Computed values

TiTa$_2$Mo$_6$ (P-31m) by DFT-HSE06 (remark: doubtful: it includes the strain energy of another functional's geometry) → ΔH$_f$ -0.1 eV atom⁻¹
MgS2 (Pa-3) by DFT-r2SCAN → ΔH$_f$ -1.1 eV atom⁻¹
Bi2In3SbTe9 (Cm), sheet, 1 layer by DFT (LDA) (remark: doubtful: it includes the strain energy of another functional's geometry) → ΔH$_f$ -0.2 eV atom⁻¹
SnGe$_4$S$_3$Te$_2$ (R3m) by PET-OMAD-S (machine-learned potential) → ΔH$_f$ -0.2 eV atom⁻¹
Zr$_5$TiO$_8$ (Cmmm) by DFT-PBEsol → ΔH$_f$ -3.0 eV atom⁻¹
La$_9$Ga$_4$ (I4/m) by optB88-vdW (remark: doubtful: it includes the strain energy of another functional's geometry) → ΔH$_f$ -0.4 eV atom⁻¹
Mn$_2$Pd$_3$Au$_6$ (C2/m) by DFT-r2SCAN → ΔH$_f$ -0.3 eV atom⁻¹
RuPtNiAl$_3$ (P4mm) by DFT-r2SCAN → ΔH$_f$ -0.9 eV atom⁻¹